With r2SCAN+rVV10, we obtain for ScHfBe4C4 (space group P-3m1, trigonal) a modulus of rigidity of 177 GPa and an elastic modulus of 412 GPa. Calculations on RhTl (space group P6_3/mmc, hexagonal) with r2SCAN yield a modulus of rigidity of 27 GPa and an elastic modulus of 75 GPa. With r2SCAN, we obtain for AcCuSn (space group I4_1md, tetragonal) a modulus of rigidity of 27 GPa and an elastic modulus of 72 GPa. With PBE, we obtain for Zr4NiBi2 (space group I4/mcm) a modulus of rigidity of 38 GPa and an elastic modulus of 98 GPa.